Computed values

Q: What does r²SCAN+rVV10 give for a surface Ga atom (bonded to 3 N, and to O of the adsorbate; level with the adsorbate-free surface's top heavy atom) beside reacted acetic acid (split into C2H3O2 (on Ga) and H (on N)) on bare GaN(10-10) (coverage 1.01 per nm²) (remark: other products may be lower)?
A: The minimum bond distance r_min(Ga–N) is 1.85 Å, the largest bonded Ga–N distance is 1.95 Å and the length of the Ga-O bond to the adsorbed species is 1.96 Å.